Calculated properties

KNaIn2I4 in P2/m; PBEsol; formation energy: -1.01 eV/atom
Hg<sub>4</sub>SiGe<sub>3</sub> in Pmm2, no. 25; PBEsol (remark: without LO-TO splitting); highest zone-center phonon: 375 cm-1
TaO in P4/nmm, +1.2% uniaxial strain along [001]; r²SCAN; calculated band gap: 0.00 eV
Na<sub>2</sub>SnZrSe<sub>2</sub>S<sub>2</sub> in P2/m, no. 10; r²SCAN; mean distance from Se to its 6 nearest neighbours: 2.868 Å; mean distance from S to its 6 nearest neighbours: 2.879 Å
B2 TiAl; r²SCAN; density: 3.895 g/cm³; mean distance to the nearest neighbour: 2.747 Å; lattice constant a: 3.172 Å; mean distance from the Ti site to its 8 nearest neighbours: 2.747 Å [measured: TiAl (P4/mmm): density 3.8 g/cm³ (given as specific gravity)]
Rh<sub>2</sub>Ni<sub>3</sub> in Immm, no. 71, (100) in-plane biaxial strain of -1.5%; r²SCAN (remark: without LO-TO splitting); highest zone-center phonon: 257 cm-1
NaPdO<sub>6</sub>Br in P312, no. 149; r²SCAN (remark: without LO-TO splitting); highest zone-center phonon: 669 cm-1
rock-salt MgSe in Fm-3m, no. 225, [111] axis strained uniaxially by -2%; HSE06; calculated band gap: 2.51 eV [measured: unstrained MgSe (zinc blende, F-43m): band gap 4.05 eV (300 K)]
LiCuInAlTe<sub>4</sub> in I-4, no. 82; PBEsol (remark: doubtful); mean electronic relative permittivity: 9.155; long-wavelength refractive index (mean over directions): 3.026
KInSi in P-6m2; r²SCAN (remark: doubtful: the gap is so narrow that the bands may be inverted); electron effective mass: 0.47 m_e
MoAl in Cmcm, no. 63; r²SCAN; density: 6.757 g/cm³; mean distance to the nearest neighbour: 2.601 Å; lattice constant a: 2.735 Å; lattice constant b: 10.06 Å; lattice constant c: 4.395 Å; mean distance from the Al site to its 9 nearest neighbours: 2.713 Å
SrPdMg in P-6m2, no. 187; BLYP; density of states within about 0.2 eV of the Fermi level: 0.446 states/eV per atom; mean Fermi velocity: 6.275 10⁵ m/s